formula & symmetry & method & energy of formation [eV per atom] \\
\hline
Cu3 Mg1 O14 V4 & P1, no. 1 & r2SCAN+U & -2.0 \\